Calculations on a Ga atom (bonded to 5 O at 1.86 to 2.17 Å) in non-crystalline InGaZnO4 (pristine, quenched model 8) with LAK on r2SCAN geometries (remark: such values missed their lab check; a learned potential made the glass) yield a quadrupole coupling C_Q of ⁷¹Ga of -22.2 MHz. Calculations on tricarbonyl(1,3-cyclohexadiene)ruthenium adsorbed on a full inhibitor layer of acetic acid (bound by AcOH + OH* → C2H3O2* + H2O; 3.4 per nm²), less one molecule per cell, on amorphous SiO2 with 4.1×10¹⁴ OH/cm² (supercell area of 1.45 nm²) with rev-vdW-DF2//r2SCAN+rVV10 (remark: not checked against measurements; one patch of a glass that a learned potential made; the slab has a lower form) yield a molecular adsorption energy (negative if bound) of -0.57 eV. With PBE0-D3(BJ)//ωB97X-D3(BJ), we obtain for the gas-phase ion-pair formation e⁻ + ZrCl4 → ZrCl3⁺ + Cl⁻ + e⁻ (remark: not checked against measurements) a thermochemical threshold energy at 0 K of 9.16 eV. Calculations on the (N_{O} + V_{O}) complex in bixbyite indium oxide (#206) (in the q = +1 charge state) with DFT-r2SCAN yield a Bader charge of In (one atom 1.8 Å from the defect's centre, the lower in value of 2 sorts there) of 1.73 e, a Bader charge of In (one atom 1.8 Å from the defect's centre, the higher in value of 2 sorts there) of 1.79 e, a Bader charge of O (mean over 2 atoms 2.8 Å from the defect's centre) of -1.28 e, a Bader charge of In (one atom 3.0 Å from the defect's centre) of 1.88 e, a Bader charge of O (one atom 3.0 Å from the defect's centre) of -1.29 e and a Bader charge of O (mean over 2 atoms 3.1 Å from the defect's centre) of -1.28 e. Calculations on interstitial H at the Σ3 (112)[1-10] symmetric tilt grain boundary in fluorite CoSi2 (number of solute atoms per unit GB area = 2.89 nm⁻²) with DFT-r2SCAN (remark: the solute changed the boundary's structure) yield a shortest H-Co distance of 1.53 Å, a shortest H-Si distance of 1.73 Å, a Bader charge of the H solute of -0.43 e and an expansion normal to the boundary, relative to the clean one of 0.06 Å. Calculations on the reaction Al(N(CH3)2)3* + ScCp2Cl* → Al(N(CH3)2)3Cl* + ScCp2* on Al/Sc-terminated Al3Sc(111) with harmonic transition-state theory on RPBE//rev-vdW-DF2 yield a log10 of the forward rate constant in s⁻¹ (200 °C, per site at unit coverages) of -9.6, a log10 of the forward rate constant in s⁻¹ (300 °C, per site at unit coverages) of -6.0, a log10 of the forward rate constant in s⁻¹ (400 °C, per site at unit coverages) of -3.5 and a log10 of the backward rate constant in s⁻¹ (300 °C, per site at unit coverages) of 3.6. With transition-state theory on r2SCAN+rVV10, we obtain for the reaction Hf(NMe2)4 → C8H23HfN4* + H* (by C-H scission; Hf(NMe2)4 = tetrakis(dimethylamido)hafnium) at a full inhibitor layer of aniline (bound by aniline → C6H6N* + ½ H2; 1.9 per nm²), less one molecule per cell, on clean Ru(0001) (1.57 nm² supercell, gas pressure 10 Pa) (remark: not checked against measurements; with estimated vibrations) a log10 of the net rate per site in s⁻¹, ignoring competing reactions (150 °C) of 4.1, a log10 of the net rate per site in s⁻¹, ignoring competing reactions (250 °C) of 4.1 and a log10 of the net rate per site in s⁻¹, ignoring competing reactions (350 °C) of 4.0. With rev-vdW-DF2//r2SCAN+rVV10, we obtain for the reaction [C2H2N3]* + MoO2Cl2 → Cl* + [C2H2N3]MoO2Cl at a full inhibitor layer of 1,2,4-triazole (bound by triazole + NH2* → C2H2N3* + NH3; 3.4 per nm²), less one molecule per cell, on amorphous Si3N4 with 4.3 NH2 and 4.3 NH per nm² (1.16 nm² cell) (remark: not checked against measurements; its edge-sharing tetrahedra may be unusually reactive; one patch of a glass that a learned potential made; the slab has a lower form) a transition-state energy (relative to the separated reactants) of 1.42 eV, an activation barrier (from the adsorbed state) of 2.66 eV, a reaction energy (from the separated reactants to the adsorbed products) of -0.27 eV and a reaction energy (from the separated reactants to the separated products) of 0.36 eV. Calculations on an ordinary bond between two Si atoms with extra H close to where SiO2 meets the (001) face of silicon (interface model 3) (at a depth of 1.6 Å in the Si from interface 1) with HISS (remark: one site in one model; the passivant doesn't stay bonded at the defect; the defect moves or rebonds away from this site; the same calculation in HSE06 missed its lab check) yield a transition level above valence band of Si (+1/0) of 0.44 eV and a transition level above valence band of Si (0/-1) of 1.36 eV. Calculations on a Ti_{Si} center in 4H-silicon carbide (lowest-energy structure taken separately for each charge) with DFT-r2SCAN (remark: not checked against measurements) yield a relaxation volume (charge -1, Fermi level at the valence band top) of 7.2 Å³, a relaxation volume (charge -1, Fermi level at the conduction band bottom) of 6.8 Å³, a slope of the formation energy with tensile biaxial strain in the (001) plane (charge -1, Fermi level at the valence band top) of -198 meV/%, a slope of the formation energy with tensile strain under uniaxial stress along [100] (charge -1, Fermi level at the valence band top, minimum over orientations) of -90 meV/% and a slope of the formation energy with tensile strain under uniaxial stress along [100] (charge -1, Fermi level at the valence band top, maximum over orientations) of -59 meV/%. Calculations on the band of the Ru-C stretch of CH bonded to two C and Ru (mixed with the motion of the slab's own bonds; Ru-Si stretch of Si bonded to Ru and four Si; the lower in wavenumber of 2 such; one mode per cell) at the reacting site after the step Si-H* + RuCp2 → Si-Ru(C5H5)* + CpH on hydrogen-terminated silicon (100)-(2×1) with one hydrogen atom at each end of every dimer (simulation cell of 1.2 nm²) with DFT-PBEsol (remark: not checked against measurements; the product may have lower forms; less sure, as it couples to atoms that were held; rough, from few k-points) yield an infrared intensity (per cell, summed over both in-plane directions) of 7.1 km/mol. With HSE06 on r2SCAN geometries, we obtain for an In atom (bonded to 5 O; 3.52 Å from the defect) at an O vacancy (charge +2; the missing O was bonded to 1 In and 2 Ga; nearest metals Ga at 2.0 Å, In at 2.4 Å, Ga at 2.6 Å, Zn at 2.6 Å and In at 3.2 Å) in amorphous 1:2:1 indium-gallium-zinc oxide (remark: such values missed their lab check, which had only other elements; a learned potential made the glass; includes a lasting rearrangement of the glass) a quadrupole coupling C_Q of ¹¹⁵In of 141 MHz.